{"compound": "SrAu5Al", "space_group": "I-4m2", "method": "r2SCAN", "average Bader charge of Sr [e]": 1.45, "average Bader charge of Au [e]": -0.61, "average Bader charge of Al [e]": 1.58}